Crystal & Space group & System & Theory & Remark & Result \\
\hline
Th3P4-type Zr$_{3}$N$_{4}$ & - & (110) biaxial strain, ε = +1% & r2SCAN meta-GGA & - & wavenumber of the lowest-lying optical phonon at the Brillouin zone centre (negative if imaginary) 119.8 cm^-1 \\
ScNbO4 & C2/m & +0.8% biaxial strain in the (001) plane & HSE06 hybrid DFT & without LO-TO splitting & highest-frequency Γ mode without LO–TO splitting 883 cm^-1 \\